1. MgZnO2 (Pmc2₁) with Ge replacing 3.12% of the Mg atoms, a dopant density of 6.6×10²⁰ cm⁻³, ordered alloy phase, periodic dopants in the neutral charge state, undoped r2SCAN lattice vectors, spin-orbit effects omitted: r2SCAN meta-GGA (remark: not checked against measurements) computed band centre of the second-lowest impurity band in the band gap above the VBM 1.45 eV, computed lower band edge of the next-to-lowest impurity band in the gap, above EV 1.37 eV, computed second-lowest in-gap impurity-band top, E − E_VBM 1.47 eV, filling of the second-lowest dopant-induced band in the gap 100 %, Ge site projection of the second-lowest in-gap defect band 28 %, share on Ge's neighbours of the second-lowest impurity band in the gap 54 %
2. Zn2SnO4 (P4122) with Zr on 12.5% of the Zn sites (3.1×10²¹ cm⁻³), periodic array of neutral dopants, site beside 4 O, at the undoped r2SCAN lattice, site symmetry 1, no spin-orbit coupling: HSE06 on r²SCAN geometries (remark: not checked against measurements; the host is distorted throughout the cell; another form is close in energy, and other methods may prefer it) computed band centre of the second-lowest impurity band in the band gap above the VBM 2.09 eV, computed lower band edge of the next-to-lowest impurity band in the gap, above EV 1.61 eV, computed second-lowest in-gap impurity-band top, E − E_VBM 2.25 eV, filling of the second-lowest dopant-induced band in the gap 100 %, Zr site projection of the second-lowest in-gap defect band 6 %, share on Zr's neighbours of the second-lowest impurity band in the gap 8 %